monoclinic magnesium zinc mercury oxide MgZnHgO3 [No. 10] / DFT-LDA (remark: doubtful: it includes the strain energy of another functional's geometry) / E_mix (ref. Zn2HgO3 and Mg2HgO3, both R-3m): -3.811 meV/atom